Computed values

W segregant at the N-terminated Ir(111)/TiN(111) coincidence interface, site of lowest segregation energy, one solute atom per 1.02 nm², near-coincidence match of 16:13 surface cells, in-plane rotation 13.9°, misfit accommodated by straining TiN 0.8% and 0.8% by r2SCAN (remark: an idealized interface, with no sites tried inside the TiN) => r_min(W–N) measured from the solute 2.08 Å, r_min(W–Ir) measured from the solute 2.60 Å, q_Bader of the W solute 1.67 e, Hirshfeld magnetic moment of the W solute 0.00 μ_B, Voronoi cell volume of the W solute 13.1 Å³